{"formula": "AlH(CH3)2* → Al(CH3)2* + H* on θ-CuAl2(101) (Al/Cu-terminated)", "xc": "optB88-vdW//rev-vdW-DF2", "remark": "this method puts whole depositions too far uphill", "reaction energy at infinite separation of the adsorbed species [eV]": -0.08}
{"formula": "slab model of the orthorhombic Pca21 ZrO2 (001) surface (free-standing, 6 cation layers)", "case": "c-polar, 1×2 cell, 2 OH⁻ on the +P face and 2 H⁺ on the −P face, 1 Y-for-Zr and 1 H interstitial per 53 Å² cell, dopants in the surface cation layer at the +P end", "xc": "one-shot HSE06 on r2SCAN+rVV10 orbitals and geometries", "remark": "the same calculation in r2SCAN+rVV10 missed its lab check; includes a lasting rearrangement of the host", "dopant segregation energy E_seg referenced to the film's middle layers (negative when segregation is favoured) [eV per Y]": -0.888}
{"formula": "gaseous AlH2(NHMe)", "case": "name: dihydrido(methylamido)aluminium", "xc": "G0W0@ωB97X-D3(BJ)//ωB97X-D3(BJ)", "vertical ionization energy from occupied level 1 (counted from the HOMO, degenerate levels as one) [eV]": 9.4}
{"formula": "the reaction CH2CHNH2* → CHCHNH2* + H* on Co/Si-terminated CoSi2(110)", "xc": "harmonic transition-state theory on rev-vdW-DF2", "remark": "this method missed its lab check on barriers", "log10 k_fwd (s⁻¹) at 200 °C": 4.4, "log10 k_fwd (s⁻¹) at 300 °C": 5.8, "log10 k_fwd (s⁻¹) at 400 °C": 6.9, "common logarithm of the rate constant of the back reaction in s⁻¹ per site, at 300 °C and unit coverages": 5.9, "reactive sticking coefficient at 300 °C (log10)": -0.2}
{"formula": "aqueous [VO(C4H4O6)(H2O)3] complex", "case": "distorted octahedral, doublet, ligand bound by 1 alcohol O and 1 carboxyl O, protonated at alcohol O and carboxyl O; ligand, in any protonation state: L-tartrate", "xc": "B3LYP-D4/C-PCM with no outer waters", "O-H bond distance (most positive H) [Å]": 0.971, "ZPE [kJ/mol]": 449.1, "co-ordination number of the vanadium centre": 6}
{"formula": "Si-terminated TaSi2(10-12) with 5.2 Cl per nm² preadsorbed plus a further adsorbed Cl atom", "case": "A = 1.53 nm²", "xc": "r2SCAN+rVV10//rev-vdW-DF2", "remark": "the same calculation in rev-vdW-DF2 missed its lab check on clean surfaces", "chemisorption or physisorption energy (negative if bound) [eV]": -3.58, "shift in adsorption energy vs. the clean surface (positive if weaker) [eV]": 0.14}
{"formula": "Ir at the [001] Σ13 (510) symmetric tilt grain boundary in bcc Mo", "case": "Mo substitutional site, 3.0 Å off the boundary plane, 1 solute/0.76 nm²", "xc": "r2SCAN", "remark": "this method missed its lab check", "segregation energy relative to a substitutional site in bulk Mo (negative = favorable segregation) [eV]": -0.35}
{"formula": "titanium disilicide", "sg": "No. 63", "case": "interstitial phosphorus, lowest-energy site, kick-out configuration: P on Si site with the Si atom ejected, P coordinated by 2 Si and 6 Ti, host Si off lattice sites", "xc": "r2SCAN", "nearest P–Si separation [Å]": 2.36, "nearest P–Ti separation [Å]": 2.58, "off-centre distance of phosphorus from the closest ideal silicon site (vacated) [Å]": 0.16}